Calculated properties

According to HSE06, a Cd dopant on a Sc site (Cd_Sc) in ScCu₂InO₄ (C2/m, No. 12) (site fraction 1/4) has a theoretical widest gap in the density of states around EF of 1.666 eV, a theoretical E_gap (HOMO-LUMO) of 0.115 eV, a cell spin magnetic moment of 1 μB and a maximum local spin moment of 0.379 μB.
According to r2SCAN, SnNi₂Se₃(0001) (P3̄m1, No. 164) (10.1 Å thick layer) has a mean nearest-neighbour distance of 2.422 Å, a separation of the film's two opposite outermost atomic planes of 8.094 Å and a shortest interatomic contact of 2.363 Å.
At the HSE06+D3 level, C3N2H4I (C2/m) shows an a-axis length of 13.79 Å, a lattice constant b of 7.493 Å, a unit-cell parameter c of 5.225 Å, a theoretical density of 2.531 g/cm³, a mean nearest-neighbour distance of 1.256 Å and a conventional unit-cell parameter β of 108.6 °.
According to PBEsol, a neutral vacancy on the Sc sublattice (V_Sc) (site 2 of 2) in ScAuOSe (P2₁, No. 4) (32 atoms per supercell, pure elements as reference) has a formation enthalpy of 6.4 eV.
According to optB88-vdW, neutral antisite Ta on the Nb sublattice (Ta_Nb) (site 1 of 2) in TiTa₃Nb₂C₃ (P3m1, No. 156) (calculated in a cell of 36 atoms) has a D(E) averaged from about 0.4 eV below to about 0.4 eV above EF of 0.518 states/eV per atom.
According to PBEsol, Ru₃CoNi₂ (Cm, No. 8) (remark: without LO-TO splitting) has a highest phonon wavenumber at q = 0 (without LO–TO splitting) of 276 cm-1.
According to HSE12+SOC, Ba₃MgGe₂(010) (Ibam, No. 72) (7.7 Å thick layer) has an ionization potential (IP) of 2.0 eV.
According to HSE06, a neutral interstitial C atom (Cᵢ) in Ca₂Zn₃GaGe₄ (P4̄m2, No. 115) (calculated in a cell of 30 atoms) has a D(E) averaged from about 0.4 eV below to about 0.4 eV above EF of 0.179 states/eV per atom.
At the LDA level, a Pd dopant on an Ag site (Pd_Ag) in Ag₂O₃ (Fdd2, No. 43) (site fraction 1/12) (remark: doubtful: it includes the strain energy of another functional's geometry) shows a substitution energy of -0.5 eV.
At the r2SCAN level, La₄Fe₂AlGaC₂ (I4/mmm, No. 139) shows a D(E) averaged from about 0.4 eV below to about 0.4 eV above EF of 0.738 states/eV per atom, a spin polarisation in the vicinity of the Fermi level of -1.99 %, a modulus of rigidity (Hill average) of 34.84 GPa, a Young's modulus E in the Hill approximation of 86.37 GPa, a maximum local spin moment of 2.040 μB and a Poisson's ratio νH in the Hill approximation of 0.239.
At the HSE06 level, LiMnPO₅ (P1̄, No. 2) shows an a-axis length of 5.087 Å, a lattice constant b of 5.188 Å and a unit-cell parameter c of 6.806 Å.
At the PBEsol+DMFT level, Mn₄Ga₄Al₃In (Imm2, No. 44) shows a largest paramagnetic-state d-shell local moment at long times of 1.335 μB, a maximum instantaneous local moment of a d shell of 2.296 μB and a quasiparticle mass renormalisation of 2.995.
At the HSE06 level, Ti substituting for Ta (next to 5 Ru and 3 Ta) in Ta2Ru (P-3m1) (1 in 24) shows a substitution energy of -0.4 eV.
According to HSE06, a Cr dopant on a Ru site (Cr_Ru) in PdRuF₆ (R3̄, No. 148) (site fraction 1/4) (remark: doubtful: the cell isn't fully relaxed) has a D(E) averaged from about 0.4 eV below to about 0.4 eV above EF of 0.011 states/eV per atom, a cell spin magnetic moment of 0.000 μB and a maximum local spin moment of 1.698 μB.
At the AM05 level, a Bi dopant on a Te site (Bi_Te) in MgTe (Imm2, No. 44) ((110)-oriented, in-plane biaxial strain of +0.5%, 1 of 16 sites doped) (remark: doubtful: it includes the strain energy of another functional's geometry) shows a substitution energy of 2.7 eV.
At the PBEsol level, a neutral La self-interstitial (Laᵢ) in LaAg₃Zn₂ (P6/mmm, No. 191) (calculated in a cell of 36 atoms) (remark: doubtful: a label or description may not fit the structure that was computed) shows a D(E) averaged from about 0.4 eV below to about 0.4 eV above EF of 0.489 states/eV per atom.
According to PET-OMAD-S (machine-learned potential), Cd₃MgS₃Se (Pmm2, No. 25) has a V/N of 25 Å3/atom.
According to LDA, NbRhAs₂(100) (Pnma, No. 62) (8.5 Å thick layer) has a vacuum work function of 4.9 eV.
According to MS-B86bl, an Ir dopant on a Ru site (Ir_Ru) (14-fold site) in CaNb₂Ru₃ (P4/mmm, No. 123) (site fraction 1/12) (remark: doubtful: it includes the strain energy of another functional's geometry) has a substitution energy of 0.0 eV.
At the TASK level, an isolated sheet of InAlSe₃ (R3m, No. 160) (1L nanosheet) (remark: doubtful) shows an ionization potential (IP) of 6.7 eV.
At the r2SCAN level, Zr₅GaCdIn (Ima2, No. 46) shows a V/N of 22 Å3/atom.
According to r2SCAN, Zr6Ti12O (R-3m) has an a-axis length of 9.167 Å, a unit-cell parameter c of 14.49 Å, a theoretical density of 5.373 g/cm³, a mean nearest-neighbour distance of 2.607 Å and a shortest interatomic contact of 2.090 Å.
At the LDA level, HfCoSi (Pnma, No. 62) (remark: doubtful: it includes the strain energy of another functional's geometry) shows a heat of formation of -0.9 eV atom⁻¹.
At the HISS level, the (110) surface of WMn2Si (Fm-3m) (4.1 Å film) shows a theoretical bandgap of 0.0 eV.
At the HSE06 level, a neutral interstitial H atom (Hᵢ) in In₆NAs₅ (Cm, No. 8) (36 atoms per supercell, pure elements as reference) (remark: doubtful: it includes the strain energy of another functional's geometry) shows a formation enthalpy of 0.1 eV.
At the HSE06 level, a Bi dopant on a Pt site (Bi_Pt) in SnPtS₃Se (C2/m, No. 12) (site fraction 1/8) shows a substitution energy of 1.7 eV.
According to LDA, BaMgZnGa₂(100) (I4̄m2, No. 119) (6.8 Å thick layer) has a D(E) averaged from about 0.2 eV below to about 0.2 eV above EF of 0.455 states/eV per atom.
At the HSE06 level, In₂PAs(110) (Pmn2₁, No. 31) (8.2 Å thick layer) shows an electron affinity of 3.9 eV.
According to r2SCAN, a (112̄0)-cut slab of Sc₄PdZnGa₂ (approximately 9 Å thick, {110} in cubic notation, with tin replacing the outermost gallium) has a D(E) averaged from about 0.2 eV below to about 0.2 eV above EF of 0.675 states/eV per atom.
According to PET-MAD-S 1.6 (machine-learned potential), the (10-10) surface of SrAl (P63/mmc) (7.7 Å film) has a specific surface energy of 0.9 J/m^2.
According to r2SCAN, a neutral Te vacancy in Ca2TeO5 (C2/c) (32-atom cell) has a cell spin magnetic moment of 2 μB and a maximum local spin moment of 0.543 μB.
According to GW (G0W0 from PBEsol), SrZnC₂O₆ (R3̄, No. 148) has a theoretical widest gap in the density of states around EF of 6.791 eV and a theoretical E_gap (HOMO-LUMO) of 6.791 eV.